Q: What does r²SCAN give for low-density a-InGaZnO$_{4}$ (4.75 g/cm³) with interstitial O (at a site where it rests at charge 0 as a peroxide ion, with O bonded to Ga at 1.84 Å, and O bonded to Zn at 1.90 Å, In at 2.18 Å) (remark: a learned potential made the glass; not checked against measurements, and a related check on crystals missed; a single hole may be bound too weakly; one site in one model)?
A: The effective two-electron correlation energy (U_eff) is -0.32 eV.

Task: estimate the HSE result for a C vacancy near the interface of SiO2 on 4H-SiC(11-20) (site coordinated to 4 Si in the 4H-SiC layer, at a distance of 3.8 Å from interface 2) (remark: one site in one model; includes a wider rearrangement of the stack; the carrier is trapped on other atoms nearby; this method missed its lab check).
Answer: U_eff = E(q+1) + E(q−1) − 2E(q) at q = -1 -0.43 eV